DFT results

Compound	Symmetry	Functional	Real part of the refractive index for E ∥ a at 589 nm	n (E ∥ b, λ = 589 nm)	nc(589 nm)
CsCu2Cl3	Cmcm	r2SCAN+rVV10 shifted to the HSE06 gap	1.84	1.82	1.87